Computed values

formula & symmetry & case & theory & remark & result \\
\hline
tetragonal O$_4$SnTi & I4$_1$md & Al on the Ti site, in the growth regime where the defect forms most readily & r2SCAN with HSE06 band edges & - & defect formation energy at mid-gap 0.54 eV \\
m-HfO$_2$ & - & Cu interstitial & r2SCAN with HSE06 band edges & further charges may be stable & (3+/2+) defect level above the top of the valence band 1.02 eV \\
tetragonal FeTi$_8$Zn$_3$ & P4/mmm & - & r2SCAN & - & electron count per formula unit in the interstitial region 0.67 \\
Pd2AuAl2 & P4/mbm & - & r2SCAN & - & abs(C$_Q$) for Au 130 MHz; highest zero-field quadrupole resonance frequency of the Au nuclei 64.9 MHz \\
monoclinic AuGaTe & P2$_1$/c & - & r2SCAN+rVV10 & - & Au-site V$_{zz}$ 33.4 ×10²¹ V/m²; Au quadrupolar asymmetry parameter η$_Q$ 0.42; abs(C$_Q$) for Au 442 MHz; highest zero-field quadrupole resonance frequency of the Au nuclei 227 MHz \\
orthorhombic BaGe$_2$Ir & Cmcm & iridium-193 Mössbauer spectra & r2SCAN & - & Mössbauer quadrupole splitting of iridium 2.58 mm/s; Ir-site V$_{zz}$ 16.1 ×10²¹ V/m²; Ir quadrupolar asymmetry parameter η$_Q$ 0.51 \\
RTP (O$_5$PRbTi) & - & Al on the Ti site, Wyckoff site 4a, (x, y, z) = (0.25, 0.76, 0.82), atomic chemical potentials minimizing the defect formation energy & r2SCAN with HSE06 band edges & - & E$_f$(q = +1, E$_F$ = E$_{VBM}$) 0.57 eV; E$_f$(q = 0, E$_F$ = E$_{VBM}$) 1.58 eV \\
orthorhombic IIn & Cmcm & - & r2SCAN with spin–orbit coupling & - & Seebeck coefficient at zero doping and T = 600 K -27 uV/K \\
Ti4Co3Rh & R-3m & - & r2SCAN with spin–orbit coupling & - & orbital moment μ$_L$ of Rh for spins parallel to the c axis 0.013 μ_B; orbital contribution to the Rh magnetic moment with spins oriented along the a axis 0.013 μ_B \\
orthorhombic perovskite BaO$_3$Ti & - & Al on the Ti site & r2SCAN with HSE06 band edges & further charges may be stable; By its imaginary polar vibration the perfect crystal would distort at 0 K, and these numbers are for the undistorted form & (+/−) defect level above the top of the valence band 0.83 eV; (+/−) defect level below the bottom of the conduction band 2.92 eV \\
Ca3Sc2Ge3O12 & Ia-3d & at 600 K & r2SCAN & - & cutoff frequency for 50% of the phonon heat transport 54 cm-1; cutoff frequency for 90% of the phonon heat transport 185 cm-1 \\
NbO(AsO4) & P4/n & As on Nb's site, in the growth that favours it most & r2SCAN with HSE06 band edges & further charges may be stable & E$_f$(q = +1, E$_F$ = E$_{VBM}$) -0.43 eV; E$_f$(q = 0, E$_F$ = E$_{VBM}$) 1.39 eV; E$_f$(q = -1, E$_F$ = E$_{VBM}$) 4.80 eV; E$_f$(q = -2, E$_F$ = E$_{VBM}$) 8.20 eV \\
trigonal CdTe$_5$Zn$_4$ & P3m1 & - & r2SCAN with spin–orbit coupling & - & number density of carriers of each sign without doping at 600 K 9.1e+13 cm^-3 \\
tetragonal Li$_4$O$_5$U & I4/m & Co on the U site, in the growth regime where the defect forms most readily & r2SCAN with HSE06 band edges & - & defect formation energy at mid-gap 2.26 eV \\
film of Er$_3$Si$_5$ on GaN(000$\bar{1}$) & - & - & r2SCAN & - & specific interface energy γ$_i$ 0.11 J m⁻² \\
triclinic IrNi$_3$Rh & P$\bar{1}$ & - & r2SCAN & - & Rh quadrupolar asymmetry parameter η$_Q$ 0.23; Ir-site V$_{zz}$ 2.76 ×10²¹ V/m²; Ir quadrupolar asymmetry parameter η$_Q$ 0.33; abs(C$_Q$) for Ir 54.5 MHz; highest zero-field quadrupole resonance frequency of the Ir nuclei 27.7 MHz \\